Calculations on Ru at the Σ7 (321)[-111] symmetric tilt grain boundary in fcc Cu (substituting for Cu, 4.18 solute atoms per nm²) with LDA + Landauer transport (remark: the same calculation in r2SCAN missed its lab check on pure metals' clean boundaries; what a magnetic solute adds depends strongly on the functional; the functionals differ on the solute's moment; may not be converged; its magnetic state is unsure) yield a specific resistance of one spin channel alone (spin up) of 1.49 fΩ m² and a specific resistance of one spin channel alone (spin down) of 1.49 fΩ m².